r2SCAN+rVV10 run on Br-terminated Si(100)-(2×1), one Br per dimer atom, after substituting F for 1.7 Br per nm², simulation cell with a 1.18 nm² cross-section parallel to the surface (remark: from a provisional projection) finished: mean F-Si ICOHP for added F bonded to 1 Si = -8.15 eV, average F–Si ICOBI of added F atoms coordinated to 1 Si = 0.67